First-principles data

Formula & System & Theory & Remark & log10 of the surface reaction rate constant relative to the adsorbed state, k in s⁻¹, T = 250 °C \\
\hline
a-SiO2 with a surface OH coverage of 4.1 per nm² & reaction O-[C2H6ClSi]* + Ru(EtCp)2 → O-Ru(EtCp)* + [C2H6ClSi]EtCp (Ru(EtCp)2 = bis(ethylcyclopentadienyl)ruthenium) at a full inhibitor layer of dichlorodimethylsilane (bound by SiMe2Cl2 + H* → SiC2H6Cl* + HCl; 2.8 per nm²), less one molecule per cell,, surface cell area 1.45 nm², p = 10 Pa & transition-state theory on rev-vdW-DF2//r2SCAN+rVV10 & not checked against measurements; from a constrained structure, not a true saddle; one patch of a glass that a learned potential made; the slab has a lower form; with estimated vibrations & -17.1 \\